crystal & case & theory & remark & contact hyperfine coupling to the Zn-67 nucleus [MHz] & principal ⁶⁷Zn HFCC (smallest in magnitude) [MHz] & intermediate-magnitude ⁶⁷Zn A-tensor principal component [MHz] & largest-magnitude ⁶⁷Zn A-tensor principal component [MHz] \\
\hline
amorphous InGaZnO4 (cooled at 270 K/ps) & Zn atom (neighbours O at 1.94, 1.95, 2.05, 2.18 and 2.36 Å; nearest metal Zn at 2.74 Å; 4.52 Å from the defect) at interstitial H (charge 0; as H on metal; nearest metals Zn at 1.7 Å, Zn at 1.7 Å, Zn at 2.6 Å, Zn at 2.7 Å and Zn at 3.0 Å) & HSE06 on r2SCAN geometries & a learned potential made the glass; the isotropic part lacks core polarization; this form is never the stable one in HSE06 & -13.4 & -9.3 & -14.0 & -16.9 \\